Computed values

At the r2SCAN ΔSCF on r2SCAN+rVV10 geometries level, an O atom (in CH3AlClO3; bonded to 2 O) of the adsorbed product of the step O-AlMeCl* + O3 → O-AlCl(CH2-OOOH)* (earlier: AlMe2Cl monomer binds at O-H and loses Me as CH4) on (101) surface of α-cristobalite SiO2 with a single-silanol density of 4.9 nm⁻² (coverage 0.61 per nm²) (remark: not checked against measurements; the product may have lower forms) shows an initial-state part of the O 1s shift (relative to O bonded to 2 O in gaseous O3) of -4.16 eV. According to r2SCAN meta-GGA, a Zn atom (bonded to 3 O and 1 H; to 4 O without the defect; 1.76 Å from the defect) at an O vacancy with two H 4.3 Å away (charge 0; as two H on metals; the missing O was bonded to 4 In; the metals nearest to the vacant site are In at 2.2 Å, In at 2.7 Å, In at 2.7 Å, In at 2.9 Å and Zn at 3.0 Å) in In-Zn-O in the amorphous phase (In:Zn at. ratio 1:2) (remark: not checked against measurements; a learned potential made the glass; includes a lasting rearrangement of the glass; with the core hole its sign may differ) has an initial-state contribution to the Zn 1s binding energy shift from the average over Zn atoms in the defect-free film of 0.06 eV and an initial-state contribution to the Zn 1s binding energy shift, referenced to the same atom with no defect present of -0.39 eV. According to r2SCAN on HSE06 geometries, Ge on Y's site next to Hf on Y's site in cubic Y2O3 (Ia-3) (charge -1, spin 1/2, on the Y site with 6 O at a mean 2.28 Å and the Y site with 6 O at a mean 2.28 Å, about C1 symmetry, nucleus: Ge with 2 O at 1.91 to 1.95 Å, part of the defect and with the most spin) (remark: the isotropic part lacks core polarization) has an isotropic ⁷³Ge hyperfine constant of -58.0 MHz and an anisotropic ⁷³Ge hyperfine coupling constant b (A∥ = a + 2b) of -29.6 MHz. At the HSE06 hybrid DFT level, a substitutional cadmium impurity at the germanium site (Cd(Ge)) in rutile GeO2 (charge 0, spin 1, about D2h symmetry, nucleus: Cd with 6 O at 2.04 to 2.06 Å, part of the defect and with the most spin) (remark: the isotropic part lacks core polarization) shows a principal component of the ¹¹¹Cd A tensor smallest in absolute value of 417 MHz, a cadmium-111 principal hyperfine constant of middle magnitude of 419 MHz and a ¹¹¹Cd principal hyperfine coupling of largest magnitude of 450 MHz. According to r2SCAN+rVV10, a capacitor stack at 0 V (film: wurtzite Ga0.67Sc0.33N (0001), both electrodes: B-terminated ZrB2 (0001)) (8 cation planes thick, ordered alloy with zigzag chains of the rarer cation, AlB2-type ZrB2 strained to fit the film, abrupt single-domain model) (remark: this method missed its lab check; includes any change in the interface's bonding) has a ferroelectric modulation of the electron barrier height (polarisation away from minus towards the electrode) of -0.99 eV and an effective screening length of -0.036 angstrom. According to DFT-LDA, a bilayer of GaSe-type GaInS2 (S-In-Ga-S from the bottom) on ZrS2 sliding from AbC AccA to AbC BaaB stacking (sites lettered from the bottom, anions in capitals, strained to a common lattice) (remark: not checked against measurements; the LDA lacks long-range dispersion) has an interlayer binding energy (in AbC AccA stacking) of 10.88 meV/Å². At the harmonic transition-state theory on RPBE//rev-vdW-DF2 level, the reaction Hf(N(CH3)2)Cp(NH)* → Hf(HN(CH3)2)CpN* on Hf/N-terminated HfN(100) shows a log10 k_fwd (s⁻¹) at 200 °C of -11.3, a log10 k_fwd (s⁻¹) at 300 °C of -6.9, a log10 k_fwd (s⁻¹) at 400 °C of -3.9 and a lg(k_rev/s⁻¹) at 300 °C of 8.2. At the r2SCAN with half a core hole level, an O atom (neighbours Zn at 1.97 Å (which has 4 O), In at 2.07 Å (6 O), Zn at 2.08 Å (4 O), In at 2.31 Å (6 O)) in In-Zn-O in the amorphous phase (In:Zn at. ratio 1:1) (defect-free, quenched sample 5, 1 eV broadening, energy scale calibrated to ZnO's measured peak) (remark: such values missed their lab check; a learned potential made the glass) shows a photon energy at which the O K-edge absorption cross section first reaches 0.25 Mb of 531.59 eV, a center of gravity of the O K-edge absorption from 528 to 548 eV of 538.31 eV, a X-ray absorption peak energy Ep (O K edge, 1st of 2 peaks) of 534.9 eV and a photon energy of O K-edge absorption peak 2 of 2 of 537.7 eV. According to ωB97M-V/SMD//B3LYP-D4 with 12 explicit outer waters, the aqueous acid–base equilibrium [Ag(CH2N5)(H2O)] ⇌ H⁺ + [Ag(CH2N5)(OH)]⁻ (ligand, in any protonation state: 5-aminotetrazolate) (remark: this method missed its lab check; the method's mean absolute error on like measurements is 1.6 log units) has an acid dissociation exponent at 25 °C of 9.8 and a standard Gibbs energy of reaction (ΔrG°) at 25 °C of 56.1 kJ mol⁻¹. At the HSE06 on r2SCAN+rVV10 geometries level, rs-AlN with 8.33 cation% Sr and 8.33 cation% Si (stress-free, one quasi-random Al40Sr4Si4N48 cell) (remark: not checked against measurements) shows a valence band offset relative to the wurtzite phase (anion-aligned) of 0.14 eV and a conduction band edge position relative to the wurtzite conduction band edge, aligned at the anions of 0.47 eV. According to DD-r2SCAN + one-dimensional multiphonon theory with HSE06 coupling, Fe on Si's site in 3C-SiC (F-43m) (net spin 3 μB at charge +1 and 4 μB at charge 0) (remark: from an extrapolated curve; such values missed their lab check badly, and real capture can be far faster) has a direct multiphonon hole capture cross-section at 300 K, charge state 0 of 3.8e-16 cm². At the rev-vdW-DF2 level, Al(N(CH3)2)Cl2* → Al(N(CH3)2)Cl* + Cl* on the Al-terminated Ni2Al3(10-11) surface shows a stretched Al-Cl bond length in the TS geometry (bond breaking) of 3.47 angstrom, a magnitude of the TS imaginary frequency with the slab atoms held fixed of 55 cm^-1, a net Bader charge of the adsorbate at the transition state of -1.56 e and a ΔE_ZPE‡ for the forward reaction of -0.02 eV.